Simulation summary

Q: What does r²SCAN give for BaPd3AsP (No. 63)?
A: The minimum palladium–phosphorus bond distance d_min is 2.24 angstrom, the minimum palladium–arsenic bond distance d_min is 2.38 angstrom and the minimum barium–palladium bond distance d_min is 3.17 angstrom.

Q: What does r2SCAN+rVV10 give for Hg3As2Br2 (No. 2)?
A: The dNN(As–As) is 2.46 angstrom, the minimum mercury–arsenic bond distance d_min is 2.50 angstrom and the minimum mercury–bromine bond distance d_min is 2.59 angstrom.

Task: estimate the r²SCAN result for Pu2Ir3Si (No. 166).
Answer: minimum iridium–silicon bond distance d_min 2.51 angstrom and dNN(Pu–Pu) 2.78 angstrom

Task: estimate the r²SCAN result for Tb3Mn3Ga2Si (No. 189).
Answer: minimum manganese–silicon bond distance d_min 2.64 angstrom, minimum manganese–gallium bond distance d_min 2.81 angstrom and minimum terbium–silicon bond distance d_min 2.96 angstrom